Formula & Space group & Method & Remark & Computed Eg [eV] & measured \\
\hline
barium metasilicate (BaSiO₃) & P2₁/c, #14 & HSE06 & - & 6.49 & - \\
CsLiHgTe₂ & I4̄m2, #119 & DD-r2SCANH with spin-orbit coupling & - & 1.59 & - \\
forsterite (magnesium orthosilicate) & - & DD-r2SCANH & - & 8.98 & band gap = 8.7 eV (forsterite, 300 K, normal-incidence specular reflectance) \\
dysprosium oxysulfate (Dy₂O₂(SO₄)) & C2/c, #15 & HSE06 & 4f levels left out & 7.11 & - \\